The Va_Se× defect in Hf₃S₅Se in P3m1, no. 156 (36-atom cell) was studied in r2SCAN+D3(BJ), where its mean outward shift of the defect site's first shell of neighbours equals 0.049 Å and its largest shift of a host atom equals 0.049 Å. The Si_Ge× defect (site 2 of 2) in Ge₂SiN₄ in Cc, no. 9 (28-atom cell) was studied in DFT-r2SCAN, where its mean outward shift of the defect site's first shell of neighbours equals -0.089 Å and its largest shift of a host atom equals 0.094 Å. The Va_In× defect (next to 3 As and 1 Sb) in ordered InP₀.₂₅As₀.₅Sb₀.₂₅ in Pm, no. 6 (32-atom cell) was studied in DFT-PBEsol, where its mean outward shift of the defect site's first shell of neighbours equals -0.637 Å and its largest shift of a host atom equals 2.250 Å. The Va_Si× defect (9-fold site) in Co₂PtSi₆ in Immm, no. 71 (36-atom cell) was studied in DFT-PBE, where its mean outward shift of the defect site's first shell of neighbours equals -0.011 Å and its largest shift of a host atom equals 0.051 Å. The Va_Si× defect (site 7 of 8) in ordered Si₀.₅Ge₀.₅ in P2₁, no. 4 (32-atom cell) was studied in DFT-r2SCAN, where its mean outward shift of the defect site's first shell of neighbours equals -0.179 Å and its largest shift of a host atom equals 0.348 Å. The Mg_Zn× defect (site 2 of 3) in ordered Mg₀.₂Hg₀.₂Zn₀.₆S in Cm, no. 8 (30-atom cell) was studied in DFT-PBEsol, where its mean outward shift of the defect site's first shell of neighbours equals 0.089 Å and its largest shift of a host atom equals 0.096 Å. The Ag_Ta× defect in TaAgO₃ in R3̄c, no. 167 (30-atom cell) was studied in DFT-PBE, where its mean outward shift of the defect site's first shell of neighbours equals 0.204 Å and its largest shift of a host atom equals 0.762 Å. The Va_C× defect (next to 4 Si) in ordered Sn₀.₅Si₄.₅C in Cm, no. 8 (36-atom cell) was studied in DFT-PBEsol, where its mean outward shift of the defect site's first shell of neighbours equals -0.192 Å and its largest shift of a host atom equals 1.397 Å. The Va_Cu× defect (site 6 of 6) in AlCu₆Ag₇ in Pm, no. 6 (28-atom cell) was studied in DFT-PBEsol, where its mean outward shift of the defect site's first shell of neighbours equals -0.012 Å and its largest shift of a host atom equals 0.121 Å. The Va_N× defect (site 3 of 4) in B₃N₂P in Cm, no. 8 (36-atom cell) was studied in DFT-PBEsol, where its mean outward shift of the defect site's first shell of neighbours equals -0.348 Å and its largest shift of a host atom equals 1.510 Å. A neutral Ge vacancy in SnGeO4 in P-3m1 (24-atom cell) was studied in rVV10, where its mean outward shift of the defect site's first shell of neighbours equals 0.185 Å and its largest shift of a host atom equals 0.215 Å. The Va_Ti× defect in TiHf₂N₃ in P3̄m1, no. 164 (48-atom cell) was studied in DFT-PBE, where its mean outward shift of the defect site's first shell of neighbours equals 0.083 Å and its largest shift of a host atom equals 0.111 Å. Within DFT-PBE, the Nb_Si× defect (site 2 of 4) in ordered Ta₀.₇₅Nb₀.₂₅SiC₂ in P3m1, no. 156 (48-atom cell) is found to have a mean outward shift of the defect site's first shell of neighbours of 0.146 Å and a largest shift of a host atom of 0.201 Å. Within DFT-PBE, the Va_O× defect in delafossite CuLaO₂ in R3̄m, no. 166 (under -1.5% of biaxial strain in the (0001) plane (on the ordered crystal's own axes), 28-atom cell) is found to have a mean outward shift of the defect site's first shell of neighbours of -0.284 Å and a largest shift of a host atom of 0.284 Å. Within r2SCAN+D3(BJ), the Va_Se× defect (site 2 of 2) in WSeS in P6̄m2, no. 187 (36-atom cell) is found to have a mean outward shift of the defect site's first shell of neighbours of -0.088 Å and a largest shift of a host atom of 0.099 Å. The Va_S× defect (next to 4 Hg) in ordered Hg₀.₄Zn₀.₆S₀.₄Te₀.₆ in Cm, no. 8 (30-atom cell) was studied in DFT-PBEsol, where its mean outward shift of the defect site's first shell of neighbours equals -0.187 Å and its largest shift of a host atom equals 1.869 Å. Within DFT-PBEsol, the Va_Si× defect (14-fold site) in ordered Hf₀.₅Ti₀.₅Si₂ in F222, no. 22 (36-atom cell) is found to have a mean outward shift of the defect site's first shell of neighbours of -0.028 Å and a largest shift of a host atom of 0.256 Å. Within DFT-PBE, a neutral Al vacancy (next to 7 Al and 5 Cu) in Cu3Al4 in C2/m (35-atom cell) is found to have a mean outward shift of the defect site's first shell of neighbours of -0.040 Å and a largest shift of a host atom of 0.269 Å. The Va_W× defect in WSe₂ in P6₃/mmc, no. 194 (under -4.5% of biaxial strain in the (0001) plane, 24-atom cell) was studied in PBE+D3(BJ), where its mean outward shift of the defect site's first shell of neighbours equals -0.099 Å and its largest shift of a host atom equals 0.103 Å. The Va_Se× defect (site 2 of 3) in SnSSe in P3m1, no. 156 (36-atom cell) was studied in PBE+D3(BJ), where its mean outward shift of the defect site's first shell of neighbours equals 0.005 Å and its largest shift of a host atom equals 0.643 Å. The Va_As× defect (site 5 of 5) in In₆PAs₅ in Cm, no. 8 (36-atom cell) was studied in DFT-r2SCAN, where its mean outward shift of the defect site's first shell of neighbours equals -0.226 Å and its largest shift of a host atom equals 0.725 Å. The Va_S× defect in NiS in P3̄m1, no. 164 (36-atom cell) was studied in DFT-PBEsol, where its mean outward shift of the defect site's first shell of neighbours equals 0.107 Å and its largest shift of a host atom equals 0.203 Å. Within DFT-PBEsol, a neutral O vacancy (2-fold site) in BaAl2B2O7 in R32 (48-atom cell) is found to have a mean outward shift of the defect site's first shell of neighbours of -0.325 Å and a largest shift of a host atom of 0.325 Å. The Va_Mo× defect (site 1 of 4) in ordered MoSe₀.₂₅Te₁.₇₅ in Pm, no. 6 (24-atom cell) was studied in rev-vdW-DF2, where its mean outward shift of the defect site's first shell of neighbours equals -0.048 Å and its largest shift of a host atom equals 0.429 Å.